DFT results

Crystal & Symmetry & System & Functional & Result \\
\hline
beta′-CuZn(110) & - & 6.2 Å thin film & PBEsol & work function φ 4.74 eV \\
cubic CsH$_4$Rb$_3$ & Pm$\bar{3}$m, #221 & neutral V$_\text{Rb}$ center, 32-atom host supercell, chemical potentials taken from the elemental phases & MACE-MPA-0 (machine-learned potential) & E$_f$ 1.12 eV \\